Task: estimate the harmonic transition-state theory on optB88-vdW//rev-vdW-DF2 result for dissociation of adsorbed AlH(acac) into adsorbed AlH and adsorbed acetylacetonate on the (110) surface of Mo (acac: acetylacetonate) (remark: the same calculation in rev-vdW-DF2 missed its lab check on barriers; DFT didn't follow the whole path).
Answer: log10 of the forward rate constant in s⁻¹ (200 °C) 6.2, log10 of the forward rate constant in s⁻¹ (300 °C) 7.5, log10 of the forward rate constant in s⁻¹ (400 °C) 8.5 and log10 of the backward rate constant in s⁻¹ (300 °C, per site at unit coverages) 8.6

Task: estimate the harmonic transition-state theory on optB88-vdW//rev-vdW-DF2 result for the CH3C(CH2)(O)C(CH)CH2* + O* → CH3C(CH)(O)C(CH)CH2* + OH* step on the (10-11) surface of Ru (remark: the same calculation in rev-vdW-DF2 missed its lab check on barriers).
Answer: log10 of the forward rate constant in s⁻¹ (200 °C, per site at unit coverages) -2.5, log10 of the forward rate constant in s⁻¹ (300 °C, per site at unit coverages) 0.3, log10 of the forward rate constant in s⁻¹ (400 °C, per site at unit coverages) 2.2 and log10 of the backward rate constant in s⁻¹ (300 °C, per site at unit coverages) 5.4